Calculated properties

| Formula | Symmetry | Case | Method | Remark | Result |
|---|---|---|---|---|---|
| B4SbAsP2 | Pm | +1.5% shear strain between [010] and [001] | r2SCAN | - | electron effective mass m* 0.31 m_0 |
| Rb$_{2}$LiAuH$_{6}$ | I4/mmm, #139 | +1% [100] uniaxial strain | HSE06 | - | cell parameter along the c axis 9.995 angstrom; theoretical density 3.810 g/cc; average nearest-neighbour interatomic distance 1.940 angstrom; minimum first-shell coordination distance d$_{min}$ of H 1.634 angstrom; longest H bond length in the first coordination shell 1.774 angstrom |
| ZrNbMo2Si2 | Pmn21 | - | PET-MAD-S 1.6 (machine-learned potential) | - | incompressibility 169 GPa |
| FeCN$_{2}$ | P6$_{3}$/mmc, #194 | - | vdW-DF-cx | not the ground state | net magnetic moment μ 0.98 Bohr magnetons per atom |